Calculated properties

| Crystal | Space group | System | Functional | Remark | Result |
|---|---|---|---|---|---|
| tetragonal AsHMg₂ | #123 | - | GGA-PBE | - | density of states within about 0.4 eV of the Fermi level 0.067 states/eV per atom |
| PtAu2Cu9 | P-3m1 | - | GGA-PBE | - | density of states within about 0.4 eV of the Fermi level 0.256 states/eV per atom |
| tetragonal Al₂Ir | #123 | zinc incorporated on the aluminum sublattice (Zn_Al), 1 of 16 replaced | GGA-PBE | - | density of states within about 0.4 eV of the Fermi level 0.309 states/eV per atom |
| orthorhombic CaNbO₆SrTi | #47 | - | DFT-LDA | - | density of states within about 0.4 eV of the Fermi level 0.201 states/eV per atom |
| orthorhombic HfN₃NbZr | #44 | tantalum incorporated on the niobium sublattice (Ta_Nb), 20% Ta substitution | GGA-PBE | - | density of states within about 0.4 eV of the Fermi level 0.345 states/eV per atom |
| TiNb2TaC4 | P2/m | Hf substituting for Nb (site 1 of 2), 25% Hf | MS2 | - | density of states within about 0.4 eV of the Fermi level 0.307 states/eV per atom |
| PtCuAl3 | P3m1 | neutral Al vacancy (next to 6 Al, 3 Cu and 2 Pt), under +2% of biaxial strain in the (0001) plane, 45-atom cell | GGA-PBE | doubtful | density of states within about 0.4 eV of the Fermi level 0.195 states/eV per atom |
| NiAs-type nickel(II) telluride(11-20) | #194 | film 9.9 angstroms in thickness | r²SCAN | - | density of states within about 0.4 eV of the Fermi level 0.697 states/eV per atom |
| hexagonal VN (vanadium nitride) | #194 | aluminum incorporated on the vanadium sublattice (Al_V), 1 of 18 replaced | GGA-PBE | - | density of states within about 0.4 eV of the Fermi level 0.552 states/eV per atom |
| filled skutterudite Fe₄LaP₁₂ | - | - | GGA-PBEsol | doubtful | density of states within about 0.4 eV of the Fermi level 0.303 states/eV per atom |
| trigonal Nb₃Se₈Ta | #156 | neutral selenium self-interstitial (Seᵢ), 36-atom host supercell | PBE+D3(BJ) | - | density of states within about 0.4 eV of the Fermi level 0.575 states/eV per atom |
| L12 PtNi3 | Pm-3m | Ag substituting for Pt, 12.5% Ag | GGA-PBE | - | density of states within about 0.4 eV of the Fermi level 1.497 states/eV per atom; spin polarisation near the Fermi level -56.27 %; net spin moment of the cell 18.54 μB; largest spin moment on one atom 0.708 μB |